missing O atom near the interface of amorphous HfO₂ with amorphous In₃GaZn₂O₈, 3.9 Å into the amorphous In3GaZn2O8 from interface 2, at a site bonded to 4 In
functional: r2SCAN meta-GGA
remark: one site in one model; shallow levels aren't counted; the defect moves or rebonds away from this site; a lower structure may be missing
stable charge across the gap of amorphous In3GaZn2O8: 2 e

interstitial hydrogen near the interface between amorphous Al₂O₃ and the underlying amorphous In₃GaZn₂O₈, 2.3 Å into the amorphous Al2O3 from interface 1, bonded to 1 O at charge +1, bonded to 1 Ga + 1 In at charge -1
functional: HISS
remark: one site in one model; shallow levels aren't counted
stable charge across the gap of amorphous In3GaZn2O8: 1 e